With DFT-HSE06, we obtain for the (11-20) CoPdCuSn surface [No. 156] (film thickness 5.8 Å) an electronic density of states near the Fermi level (within about 0.2 eV) of 0.290 states/eV per atom, a spin polarization ratio near the Fermi energy of 25.41 % and a largest atomic spin magnetic moment of 2.014 μB.
With BEEF-vdW, we obtain for a neutral Mg vacancy (V_Mg) in CaMgIn [No. 157] (27-atom simulation cell) an electronic density of states near the Fermi level (within about 0.4 eV) of 0.637 states/eV per atom.